Calculated properties

formula  space group  functional  remark  E$_{mix}$ (ref. In$_4$GaAs$_5$ and Al$_4$GaAs$_5$, both R3m) [meV atom⁻¹]
ordered Al$_{0.4}$In$_{0.4}$Ga$_{0.2}$As  Pm, No. 6  PBE  doubtful: it includes the strain energy of another functional's geometry  9.002